First-principles data

- amorphous Al2O3 surface with an OH density of 7.2 nm⁻², reaction O-H* + Mo(PhEt)2 → O-Mo(PhEt)(PhEt·H)* (Mo(PhEt)2 = bis(ethylbenzene)molybdenum) at a full inhibitor layer of (dimethylamino)trimethylsilane (bound by SiMe3(NMe2) + H* → SiC3H9* + C2H7N; 2.7 per nm²), at a gas pressure of 10 Pa, in a 1.11 nm² simulation cell: transition-state theory on HSE06-D3(BJ)//r²SCAN+rVV10 (remark: not checked against measurements; a spectator ligand has slipped on or left its metal; one patch of a glass that a learned potential made; the slab has a lower form; with estimated vibrations) log10 of the reverse rate constant in s⁻¹ (250 °C) 5.4
- clean, unfunctionalized surface of amorphous HfO2, reaction [C4H9S]* + MoO2Cl2 → Cl* + [C4H9S]MoO2Cl at a full inhibitor layer of butanethiol (bound by BuSH → C4H9S* + H*; 0.8 per nm²), at a gas pressure of 10 Pa, in a 1.19 nm² simulation cell: transition-state theory on r²SCAN+rVV10 (remark: not checked against measurements; an unconfirmed saddle; in the adsorbed product the ligand only bridges to the surface; one patch of a glass that a learned potential made; with estimated vibrations) log10 of the reverse rate constant in s⁻¹ (400 °C) 7.4
- clean (110) facet of Mo, reaction ZnEt2 → C4H9Zn* + H* (by C-H scission; ZnEt2 = diethylzinc), at a gas pressure of 10 Pa, in a 1.12 nm² simulation cell: transition-state theory on rev-vdW-DF2//r²SCAN+rVV10 (remark: this method missed its lab check on sticking probabilities; other bonds change too; with estimated vibrations) log10 of the reverse rate constant in s⁻¹ (250 °C) 0.1
- amorphous-like RuO2 layer on Ru(0001) with 3.8 surface OH per nm² (modelling Ru's native oxide), reaction MoCl5 → MoCl4* + Cl*, at a gas pressure of 10 Pa, in a 1.57 nm² simulation cell: transition-state theory on r²SCAN+rVV10 (remark: this method missed its lab check on sticking probabilities; a lower path may exist; one patch of a glass that a learned potential made; other bonds change too) log10 of the reverse rate constant in s⁻¹ (250 °C) 7.6
- amorphous SiO2 with 4.1 OH per nm², reaction O-H* + Hf(NMe2)4 → O-Hf(NMe2)3* + HNMe2 (Hf(NMe2)4 = tetrakis(dimethylamido)hafnium) at a full inhibitor layer of 2,2,6,6-tetramethyl-3,5-heptanedione (enol) (bound by Hthd + OH* → C11H19O2* + H2O; 1.4 per nm²), less one molecule per cell,, 1.45 nm² cell, gas at 10 Pa: transition-state theory on rev-vdW-DF2//r²SCAN+rVV10 (remark: not checked against measurements; from a constrained structure, not a true saddle; one patch of a glass that a learned potential made; other bonds change too; the slab has a lower form; with estimated vibrations) log10 of the reverse rate constant in s⁻¹ (250 °C) -9.4
- clean (110) facet of W, reaction Hf(NEtMe)4 → C12H31HfN4* + H* (by C-H scission; Hf(NEtMe)4 = tetrakis(ethylmethylamido)hafnium) at a full inhibitor layer of trimethoxy(propyl)silane (bound by Si(nPr)(OMe)3 → SiC5H13O2* + CH2O* + ½ H2; 2.0 per nm²), at a gas pressure of 10 Pa, in a 1.48 nm² simulation cell: transition-state theory on r²SCAN+rVV10 (remark: not checked against measurements; a product has no bond to the surface, and might desorb; an unconfirmed saddle; the inhibitors move aside, over an unknown barrier; with estimated vibrations) log10 of the reverse rate constant in s⁻¹ (250 °C) 6.6
- amorphous Si3N4, surface groups: 4.3 NH2/nm² + 4.3 NH/nm², reaction N-H* + Mo(NtBu)2(NMe2)2 → N-Mo(NtBu)2(NMe2)* + HNMe2 (Mo(NtBu)2(NMe2)2 = bis(tert-butylimido)bis(dimethylamido)molybdenum) at a full inhibitor layer of acetic acid (bound by AcOH + NH2* → C2H3O2* + NH3; 4.3 per nm²), at a gas pressure of 10 Pa, in a 1.16 nm² simulation cell: transition-state theory on ωB97M-V//r²SCAN+rVV10 (remark: not checked against measurements; an unconfirmed saddle; its edge-sharing tetrahedra may be unusually reactive; one patch of a glass that a learned potential made; the slab has a lower form; with estimated vibrations) log10 of the reverse rate constant in s⁻¹ (250 °C) 10.6, log10 of the reaction probability per collision (250 °C) -18.9
- bare (001) face of TiSi2 in the C54 structure (Strukturbericht notation), reaction MoCl5 → MoCl4* + Cl* at a full inhibitor layer of butylphosphonic acid (bound by BuPO3H2 → PC4H10O3* + H*; 3.8 per nm²), less one molecule per cell,, at a gas pressure of 10 Pa, in a 1.57 nm² simulation cell: transition-state theory on optB88-vdW//r²SCAN+rVV10 (remark: not checked against measurements; an unconfirmed saddle; other bonds change too; the slab has a lower form; with estimated vibrations) log10 of the reverse rate constant in s⁻¹ (400 °C) 5.9, log10 of the reaction probability per collision (400 °C) 0.0
- clean (0001) facet of Co, reaction MoCl5 → MoCl4* + Cl* at a full inhibitor layer of 3-hexyne (bound by hexyne → C6H9* + ½ H2; 3.4 per nm²), at a gas pressure of 10 Pa, in a 1.47 nm² simulation cell: transition-state theory on optB88-vdW//r²SCAN+rVV10 (remark: not checked against measurements; a product has no bond to the surface, and might desorb; each molecule is taken to wait as the bound ion; from a constrained structure, not a true saddle; with estimated vibrations) log10 of the reverse rate constant in s⁻¹ (400 °C) 9.3
- bare Pt(111), reaction HfCl4 → HfCl3* + Cl* at a full inhibitor layer of acetic acid (bound by AcOH → C2H3O2* + ½ H2; 7.2 per nm²), less one molecule per cell,, 1.67 nm² cell, gas at 10 Pa: transition-state theory on rev-vdW-DF2//r²SCAN+rVV10 (remark: not checked against measurements; an inhibitor lifts off the surface, over an unknown barrier; includes a rearrangement of the surface; the inhibitors move aside, over an unknown barrier; with estimated vibrations) log10 of the reverse rate constant in s⁻¹ (250 °C) 7.5, log10 of the forward rate per site in s⁻¹, ignoring the reverse reaction (250 °C) 4.1
- AlN(0001) with every outermost Al atom capped, 75% by NH2 and 25% by NH3, reaction N-H* + Ru(cymene)(chd) → N-Ru(cymene)(chd·H)* (Ru(cymene)(chd) = (1,3-cyclohexadiene)(p-cymene)ruthenium), at a gas pressure of 10 Pa, in a 1.00 nm² simulation cell: transition-state theory on HSE06-D3(BJ)//r²SCAN+rVV10 (remark: r2SCAN+rVV10 missed its lab check on sticking probabilities; a higher saddle may lie on the way; a lower path may exist; crowded by its periodic images; includes a surface proton's move; the polar slab has an unscreened field) log10 of the reverse rate constant in s⁻¹ (250 °C) 6.0
- hydroxylated m-ZrO2(-111) surface (4.5 bridging OH/nm²), reaction Hf(NO3)4 → Hf(NO3)3* + NO3*, at a gas pressure of 10 Pa, in a 1.33 nm² simulation cell: transition-state theory on r²SCAN+rVV10 (remark: this method missed its lab check on sticking probabilities; a higher saddle may lie on the way) log10 of the reverse rate constant in s⁻¹ (250 °C) 7.7
- bare TiN(100) slab, reaction [C4H9S]* + WF6 → F* + [C4H9S]WF5 at a full inhibitor layer of butanethiol (bound by BuSH → C4H9S* + ½ H2; 5.6 per nm²), at a gas pressure of 10 Pa, in a 1.78 nm² simulation cell: transition-state theory on optB88-vdW//r²SCAN+rVV10 (remark: not checked against measurements; from a constrained structure, not a true saddle; in the adsorbed product the ligand only bridges to the surface; other bonds change too; the constraint may raise the top; the reference layer relaxed to a lower form; the top may be a constrained point on the way into the layer; with estimated vibrations) log10 of the reverse rate constant in s⁻¹ (400 °C) 8.4
- clean (111) facet of Cu, reaction HexSH → C6H13S* + H* (by S-H scission; HexSH = hexanethiol), at a gas pressure of 10 Pa, in a 0.88 nm² simulation cell: transition-state theory on r²SCAN+rVV10 (remark: this method missed its lab check on sticking probabilities) log10 of the reverse rate constant in s⁻¹ (250 °C) 2.6, log10 of the reaction probability per collision (250 °C) 0.0
- clean (0001) facet of Ru, reaction RuO4 → RuO3* + O* at a full inhibitor layer of butyl(dimethylamino)dimethylsilane (bound by SiMe2(nBu)(NMe2) → SiC8H20N* + ½ H2; 1.9 per nm²), less one molecule per cell,, at a gas pressure of 10 Pa, in a 1.57 nm² simulation cell: transition-state theory on rev-vdW-DF2//r²SCAN+rVV10 (remark: not checked against measurements; an unconfirmed saddle; its electronic state is in doubt; with estimated vibrations) log10 of the reverse rate constant in s⁻¹ (250 °C) 11.4
- a-MoO3 with 4.1 OH/nm² (Mo native oxide model), reaction [C4H9O3P]H* + MoO2Cl2 → [C4H9O3P]MoO2Cl* + HCl at a full inhibitor layer of butylphosphonic acid (bound by BuPO3H2 + OH* → PC4H10O3* + H2O; 3.4 per nm²), at a gas pressure of 10 Pa, in a 1.46 nm² simulation cell: transition-state theory on rev-vdW-DF2//r²SCAN+rVV10 (remark: not checked against measurements; a chelated product may be lower; from a constrained structure, not a true saddle; one patch of a glass that a learned potential made; with estimated vibrations) log10 of the reverse rate constant in s⁻¹ (400 °C) 10.8
- native copper oxide modeled as Cu2O(100) with 5.6 bridging OH nm⁻², reaction HfI4 → HfI3* + I* (with one of the surface's OH pulled off it and onto the Hf in the product's settled form), at a gas pressure of 10 Pa, in a 1.43 nm² simulation cell: transition-state theory on HSE06-D3(BJ)//r²SCAN+rVV10 (remark: r2SCAN+rVV10 missed its lab check on sticking probabilities; a lower path may exist; the saddle covers only part of the step) log10 of the reverse rate constant in s⁻¹ (250 °C) -1.3, log10 of the reaction probability per collision (250 °C) 0.0
- amorphous Ta2O5 surface with an OH density of 4.7 nm⁻², reaction O-H* + HfCpCl3 → O-Hf(C5H5)Cl2* + HCl (HfCpCl3 = trichloro(cyclopentadienyl)hafnium), at a gas pressure of 10 Pa, in a 1.27 nm² simulation cell: transition-state theory on ωB97M-V//r²SCAN+rVV10 (remark: r2SCAN+rVV10 missed its lab check on sticking probabilities; one patch of a glass that a learned potential made; other bonds change too; the slab has a lower form; with estimated vibrations) log10 of the reverse rate constant in s⁻¹ (250 °C) 9.4, log10 of the reaction probability per collision (250 °C) 0.0
- a-Si2N2O with mixed termination (1.7 NH2 + 3.4 OH + 3.4 NH per nm²), reaction O-H* + MoOCl4 → O-MoOCl3* + HCl, at a gas pressure of 10 Pa, in a 1.18 nm² simulation cell: transition-state theory on HSE06-D3(BJ)//r²SCAN+rVV10 (remark: r2SCAN+rVV10 missed its lab check on sticking probabilities; its edge-sharing tetrahedra may be unusually reactive; one patch of a glass that a learned potential made; the adsorbed by-product has given its proton to another atom; the slab has a lower form) log10 of the reverse rate constant in s⁻¹ (250 °C) 7.7